Calculated properties

Task: estimate the HSE06 ΔSCF on r2SCAN+rVV10 geometries result for a Fe atom (in C4FeO4; bonded to 4 C, and to O of the surface) of the adsorbed product of the step Fe(CO)5 → Fe(CO)4* + CO on hydroxylated α-Al2O3(0001), with 15.3 bridging OH per nm² (coverage 0.73 per nm²) (remark: its lab check passed, but had no case like this; its calibration, in a metal, may not carry over; the product may have lower forms; less sure, as electrons probably drifted into a level that the hole pulls down; less sure for a transition metal in a compound).
Answer: binding energy E_b of the iron 2p3/2 level with respect to the vacuum level of the surface without adsorbates (calibrated to one measured line) 713.62 eV